According to r2SCAN meta-GGA, La3AuGa3Ge2 (P-62m) has a bare Drude plasma energy of 2.83 eV, a lowest bare plasma energy over all polarisations of 2.46 eV, a lowest plasmon excitation energy of 13.45 eV, a fraction of incident sunlight absorbed by an opaque specimen of 41 %, a visible transmittance T_vis at a film thickness of 10 nm of 17 % and a hyperbolic bandwidth of 0.00 eV.